{"formula": "rhombohedral tetraboron carbide", "sg": "R-3m", "case": "point defect N_C (2-fold site), on 1 of 12 sublattice sites", "xc": "GGA-PBEsol", "net spin moment of the cell [μB]": 1, "largest spin moment on one atom [μB]": 0.303}